Calculated properties

| crystal | system | method | remark | result |
|---|---|---|---|---|
| gaseous AgCl(PH3) | name: chloro(phosphine)silver | G0W0@ωB97X-D3(BJ)//ωB97X-D3(BJ) | not checked against measurements | binding energy of occupied level 1 counted down from the HOMO, degenerate levels counted once 9.5 eV; binding energy of occupied level 2 counted down from the HOMO, degenerate levels counted once 9.9 eV; binding energy of occupied level 3 counted down from the HOMO, degenerate levels counted once 11.4 eV; binding energy of occupied level 4 counted down from the HOMO, degenerate levels counted once 12.5 eV; binding energy of occupied level 5 counted down from the HOMO, degenerate levels counted once 12.8 eV; binding energy of occupied level 6 counted down from the HOMO, degenerate levels counted once 14.6 eV |
| gaseous BCl3(OH2) | name: aquatrichloroboron | G0W0@ωB97X-D3(BJ)//ωB97X-D3(BJ) | - | binding energy of occupied level 1 counted down from the HOMO, degenerate levels counted once 11.0 eV; binding energy of occupied level 2 counted down from the HOMO, degenerate levels counted once 11.5 eV; binding energy of occupied level 3 counted down from the HOMO, degenerate levels counted once 12.1 eV; binding energy of occupied level 4 counted down from the HOMO, degenerate levels counted once 12.4 eV; binding energy of occupied level 5 counted down from the HOMO, degenerate levels counted once 14.2 eV; binding energy of occupied level 6 counted down from the HOMO, degenerate levels counted once 14.5 eV |
| gaseous C7F8 | name: octafluorotoluene | G0W0@ωB97X-D3(BJ)//ωB97X-D3(BJ) | - | binding energy of occupied level 1 counted down from the HOMO, degenerate levels counted once 10.2 eV; binding energy of occupied level 2 counted down from the HOMO, degenerate levels counted once 10.6 eV; binding energy of occupied level 3 counted down from the HOMO, degenerate levels counted once 13.4 eV; binding energy of occupied level 4 counted down from the HOMO, degenerate levels counted once 14.4 eV; binding energy of occupied level 5 counted down from the HOMO, degenerate levels counted once 15.6 eV; binding energy of occupied level 6 counted down from the HOMO, degenerate levels counted once 16.0 eV |
| gaseous SeO2(OH) | name: hydroxodioxoselenium | G0W0@ωB97X-D3(BJ)//ωB97X-D3(BJ) | not checked against measurements | binding energy of occupied level 1 counted down from the HOMO, degenerate levels counted once 11.4 eV; binding energy of occupied level 2 counted down from the HOMO, degenerate levels counted once 11.8 eV; binding energy of occupied level 3 counted down from the HOMO, degenerate levels counted once 12.2 eV; binding energy of occupied level 4 counted down from the HOMO, degenerate levels counted once 12.4 eV; binding energy of occupied level 5 counted down from the HOMO, degenerate levels counted once 12.9 eV; binding energy of occupied level 6 counted down from the HOMO, degenerate levels counted once 13.2 eV |
| gaseous BrNO | name: nitrosyl bromide | G0W0@ωB97X-D3(BJ)//ωB97X-D3(BJ) | - | binding energy of occupied level 1 counted down from the HOMO, degenerate levels counted once 10.6 eV; binding energy of occupied level 2 counted down from the HOMO, degenerate levels counted once 10.8 eV; binding energy of occupied level 3 counted down from the HOMO, degenerate levels counted once 18.1 eV; binding energy of occupied level 4 counted down from the HOMO, degenerate levels counted once 18.6 eV |
| gaseous AuH | name: gold monohydride | G0W0@ωB97X-D3(BJ)//ωB97X-D3(BJ) | not checked against measurements | binding energy of occupied level 1 counted down from the HOMO, degenerate levels counted once 9.8 eV; binding energy of occupied level 2 counted down from the HOMO, degenerate levels counted once 11.3 eV; binding energy of occupied level 3 counted down from the HOMO, degenerate levels counted once 11.8 eV; binding energy of occupied level 4 counted down from the HOMO, degenerate levels counted once 14.2 eV |
| gaseous MoO2HCl | name: chlorohydridodioxomolybdenum | G0W0@ωB97X-D3(BJ)//ωB97X-D3(BJ) | not checked against measurements | binding energy of occupied level 1 counted down from the HOMO, degenerate levels counted once 12.3 eV; binding energy of occupied level 2 counted down from the HOMO, degenerate levels counted once 12.4 eV; binding energy of occupied level 3 counted down from the HOMO, degenerate levels counted once 12.7 eV; binding energy of occupied level 4 counted down from the HOMO, degenerate levels counted once 12.7 eV; binding energy of occupied level 5 counted down from the HOMO, degenerate levels counted once 13.5 eV; binding energy of occupied level 6 counted down from the HOMO, degenerate levels counted once 14.2 eV |
| gaseous CuCl(thf) | name: chloro(tetrahydrofuran)copper | G0W0@ωB97X-D3(BJ)//ωB97X-D3(BJ) | not checked against measurements | binding energy of occupied level 1 counted down from the HOMO, degenerate levels counted once 8.7 eV; binding energy of occupied level 2 counted down from the HOMO, degenerate levels counted once 8.8 eV; binding energy of occupied level 3 counted down from the HOMO, degenerate levels counted once 9.7 eV; binding energy of occupied level 4 counted down from the HOMO, degenerate levels counted once 10.4 eV; binding energy of occupied level 5 counted down from the HOMO, degenerate levels counted once 10.5 eV; binding energy of occupied level 6 counted down from the HOMO, degenerate levels counted once 11.0 eV |